Computed values

## Cu₃HfMnZn (R3m, #160)
MACE-MPA-0 (machine-learned potential) results
remark: not the ground state; doubtful: the cell and its end members may not have kept one structure
energy of mixing from HfCu4Zn and HfMn4Zn in the F-43m structure: 77.33 meV/atom